Simulation summary

Task: estimate the DFT-r2SCAN result for IrPaPd2 [P4/mmm].
Answer: electrons per atom (filled shells, Pa 6d) 3.1, band centre from the Fermi level (filled shells, Pa 6d) -4.42 eV, electrons per atom (filled shells, Pa 5f) 1.7, band centre from the Fermi level (filled shells, Pa 5f) -2.94 eV, electrons per atom (filled shells, Ir 5d) 7.9 and band centre from the Fermi level (filled shells, Ir 5d) -3.58 eV

Task: estimate the r2SCAN+U result for Ce2NpO6 [P-3m1].
Answer: electrons per atom (filled shells, Np 5f) 3.7, band centre from the valence band top (filled shells, Np 5f) -1.00 eV, electrons per atom (filled shells, O 2p) 4.7 and band centre from the valence band top (filled shells, O 2p) -3.07 eV

Q: What does DFT-r2SCAN give for AsS2Sc4Si [P2/m]?
A: The electrons per atom (filled shells, Sc 3d) is 1.8, the band centre from the Fermi level (filled shells, Sc 3d) is -3.09 eV, the electrons per atom (filled shells, Si 3p) is 3.4, the band centre from the Fermi level (filled shells, Si 3p) is -2.08 eV, the electrons per atom (filled shells, As 4s) is 1.6 and the band centre from the Fermi level (filled shells, As 4s) is -11.45 eV.

Q: What does DFT-r2SCAN give for LaAgSi [Immm]?
A: The electrons per atom (filled shells, La 5d) is 2.1, the band centre from the Fermi level (filled shells, La 5d) is -2.28 eV, the electrons per atom (filled shells, La 4f) is 0.2, the band centre from the Fermi level (filled shells, La 4f) is -1.74 eV, the electrons per atom (filled shells, Ag 4d) is 9.7 and the band centre from the Fermi level (filled shells, Ag 4d) is -5.35 eV.

Task: estimate the DFT-r2SCAN result for Ca2Ir3AuGa4 [P-4m2].
Answer: electrons per atom (filled shells, Ga 4p) 2.3 and band centre from the Fermi level (filled shells, Ga 4p) -3.61 eV

Q: What does DFT-r2SCAN give for InPdPt [C2/m]?
A: The electrons per atom (filled shells, In 5p) is 2.0 and the band centre from the Fermi level (filled shells, In 5p) is -4.21 eV.

Task: estimate the r2SCAN+U result for Cl9Cs3Pu2Sr [P-3m1].
Answer: electrons per atom (filled shells, Cs 5p) 6.0, band centre from the valence band top (filled shells, Cs 5p) -11.29 eV, electrons per atom (filled shells, Pu 6d) 1.0, band centre from the valence band top (filled shells, Pu 6d) -6.29 eV, electrons per atom (filled shells, Pu 5f) 6.0 and band centre from the valence band top (filled shells, Pu 5f) -0.45 eV

Task: estimate the DFT-r2SCAN result for Ir3MnNp2 [R-3m].
Answer: electrons per atom (filled shells, Np 6d) 2.6, band centre from the Fermi level (filled shells, Np 6d) -3.09 eV, electrons per atom (filled shells, Np 5f) 4.1, band centre from the Fermi level (filled shells, Np 5f) -1.05 eV, electrons per atom (filled shells, Mn 3d) 5.5 and band centre from the Fermi level (filled shells, Mn 3d) -2.94 eV

Task: estimate the DFT-r2SCAN result for HfScSi2 [Amm2].
Answer: electrons per atom (filled shells, Sc 3d) 2.0, band centre from the Fermi level (filled shells, Sc 3d) -2.00 eV, electrons per atom (filled shells, Hf 5d) 3.3, band centre from the Fermi level (filled shells, Hf 5d) -2.45 eV, electrons per atom (filled shells, Si 3p) 3.0 and band centre from the Fermi level (filled shells, Si 3p) -3.67 eV

Q: What does r2SCAN+rVV10 give for C10H8N4S [P3221]?
A: The electrons per atom (filled shells, S 3p) is 3.7 and the band centre from the valence band top (filled shells, S 3p) is -3.35 eV.

Task: estimate the DFT-r2SCAN result for Ga3Ge2IrSc3 [P-62m].
Answer: electrons per atom (filled shells, Ga 4p) 2.3, band centre from the Fermi level (filled shells, Ga 4p) -4.36 eV, electrons per atom (filled shells, Ge 4s) 1.3, band centre from the Fermi level (filled shells, Ge 4s) -9.55 eV, electrons per atom (filled shells, Ge 4p) 3.2 and band centre from the Fermi level (filled shells, Ge 4p) -3.60 eV

Task: estimate the DFT-r2SCAN result for Ga4PdRu2 [I4/mmm].
Answer: electrons per atom (filled shells, Ga 4p) 2.0 and band centre from the Fermi level (filled shells, Ga 4p) -4.29 eV